First-principles data

tantalum tungsten carbide Ta$_{3}$W$_{5}$C$_{7}$ (space group P4/mmm) by r2SCAN -> bulk modulus B 359 GPa
Bi2HfO4Se (space group P4/nbm) by r2SCAN+rVV10 -> density 9.96 g/cm3, cohesive energy 5.32 eV per atom
CsPbAsO4 (space group Pnma) by HSEsol -> calculated minimum direct energy gap 4.99 eV, calculated E$_{g}$ (with SOC) 4.61 eV, density 6.47 g/cm3, formation energy with respect to competing phases 45 meV per atom
cesium sodium vanadium sulfide Cs$_{2}$NaVS$_{4}$ (space group Fddd) by HSE06 -> calculated minimum direct energy gap 2.72 eV